Task: estimate the r2SCAN+D4 result for ZrPtGe (Pnma, no. 62).
Answer: E_f -1.07 eV atom⁻¹

Q: What does r2SCAN+rVV10 give for Ta4SiBi2 (I4/mcm, no. 140) (spin-unpolarized)?
A: The mass density is 14.25 g/cm^3, the atomization energy per atom is 6.33 eV atom⁻¹ and the DOS at the Fermi level is 0.522 per eV per atom.

Q: What does PBEsol+DMFT at 600 K with a fixed double counting, paramagnetic give for Ni2Pd3Cu (C2/m, no. 12)?
A: The DMFT spectral gap in the paramagnetic state is 0.0 eV, the DMFT quasiparticle mass enhancement m*/m_b is 2.05, the DMFT Sommerfeld coefficient per mole of formula units is 65.0 mJ/(mol K²), the largest single-axis instantaneous local moment from dynamical mean-field theory is 1.06 Bohr magnetons and the maximum persistent local magnetic moment along one axis in the paramagnetic state (DMFT) is 0.64 Bohr magnetons.

Task: estimate the DFT-r2SCAN result for Cr3Fe3Ga2B (P-62m, no. 189).
Answer: maximum local moment m_max 2.45 Bohr magnetons, magnetization 0.00 T, abs((N_↑ − N_↓)/(N_↑ + N_↓)) at E_F 0.00 % and E(lowest non-FM order) − E(FM) -77 meV per magnetic atom